First-principles data

Task: estimate the r2SCAN+U+rVV10 result for Cr3Si4O12 (C2) (remark: the magnetic order is undecided).
Answer: magnetization M 0.1 μB per atom

Q: What does PBEsol+DMFT at 600 K with a fixed double counting, paramagnetic give for V2Fe2C (P4/nmm) (double counting: fixed, bands: pbesol, kelvin: 600)?
A: The DMFT gap in the paramagnetic phase is 0.0 eV, the DMFT long-time local moment along one axis in the paramagnetic state, maximum over sites is 1.46 μB and the largest single-axis instantaneous local moment from dynamical mean-field theory is 2.18 μB.

Q: What does r2SCAN+rVV10 give for Hg3As4O12Br2 (P-1)?
A: The D_calc is 7.25 g cm⁻³ and the cohesive energy (E_coh) is 3.54 eV per atom.

Task: estimate the r2SCAN meta-GGA result for Co2TiIn (Fm-3m).
Answer: magnetization M 0.0 μB per atom

Q: What does r2SCAN+rVV10 give for Li2Y2Ge2Mo9O24 (R-3m)?
A: The D_calc is 5.53 g cm⁻³, the energy relative to competing phases is 42 meV per atom, the cohesive energy (E_coh) is 5.97 eV per atom and the electronic DOS g(EF) is 0.17 per eV per atom.

Q: What does DFT (PBEsol) give for MgSc2S4 (C2/m)?
A: The G-modulus is 45 GPa and the Young modulus is 115 GPa.

Task: estimate the r2SCAN meta-GGA result for La2CuSiN4 (P1).
Answer: E_f -1.1 eV per atom

Task: estimate the DFT (PBEsol) result for PbRhO3 (Pnma).
Answer: magnetization M 0.0 μB per atom

Task: estimate the diffusion Monte Carlo on cohesion (with LDA's fixed nodes, against r2SCAN+rVV10) result for MgBe8C3N2 (P-3m1).
Answer: DMC correction to the cohesive energy -0.36 eV per atom

Q: What does r2SCAN meta-GGA give for HfMo3O6 (R-3)?
A: The mean atomic volume is 13 A^3/atom.

Q: What does r2SCAN+rVV10 give for Tl3In2O5(OH)5 (Pmn21)?
A: The D_calc is 7.86 g cm⁻³, the energy relative to competing phases is 11 meV per atom and the cohesive energy (E_coh) is 3.84 eV per atom.

Task: estimate the r2SCAN+U result for Ni2AuF6 (P21/c).
Answer: E_f -1.8 eV per atom